r²SCAN run on Mg8TaNb3O18 (No. 143) finished: mixing energy relative to Mg4Ta2O9 and Mg4Nb2O9 in the P-3c1 structure = -0.171 meV/atom